At the HSE06 on r²SCAN geometries level, an O atom (bonded to 1 In, 1 Ga and 2 Zn; 3.11 Å from the defect) at interstitial H (charge -1; as a hydroxyl; nearest metals Ga at 2.4 Å, In at 2.6 Å, Ga at 2.7 Å, Ga at 2.9 Å and Zn at 3.1 Å) in amorphous InGaZnO₄ cooled from the melt at 3 K/ps (remark: such values missed their lab check; a learned potential made the glass; metals trap two of the electrons, and in HSE06 such forms are almost never as stable as charge +1; the sign means little, as η is near 1) shows a ¹⁷O quadrupolar coupling constant C_Q of -2.24 MHz.